Calculated properties

compound, system, theory, remark, result
bare α-Al2O3(0001), "ordered monolayer of the phosphonic acid C18H39O3P (R-PO(OH)2 → RPO3H* + H*, R = octadecyl, H* on a surface anion)", rev-vdW-DF2, "this kind of calculation missed its lab check; at one density or more, protons moved, so the layer isn't quite the equation's product; at one density or more, includes a rearrangement of the surface", "packing density with the lowest energy per molecule among 2.56, 3.41 and 5.11 2.56 molecules/nm²"
bare Cu(100) surface, "ordered monolayer of the alkyne C14H26 (R-C≡CH → RCC* + ½ H2, R = dodecyl)", optB88-vdW on rev-vdW-DF2 geometries, this kind of calculation missed its lab check, "packing density with the lowest energy per molecule among 3.94, 4.51 and 5.26 3.94 molecules/nm²"